Task: estimate the HSE06 result for Ge1 La3 Zn2 (Cmmm).
Answer: lowest q = 0 optical phonon frequency ν_opt (minus sign if imaginary) 19.80 cm^-1

Q: What does DD-PBE0 give for Al2 Ba1 Bi2 O7 (R32)?
A: The computed bandgap is 5.7 eV.

Task: estimate the PET-OMAD-S (machine-learned potential) result for ordered Rb0.5K0.5ZnAs (P-3m1).
Answer: average volume per atom 27 Å^3/atom

Q: What does PBEsol give for Ta2V3Cu (R-3m)?
A: The elastic stiffness constant C33 is 374.3 GPa, the elastic stiffness constant C44 is 82.21 GPa, the ν_VRH is 0.326, the longitudinal wave velocity of the polycrystalline aggregate is 5.319 km/s, the speed of sound (shear waves, polycrystal) is 2.703 km/s and the elastic-constant Debye temperature TD is 371.8 K.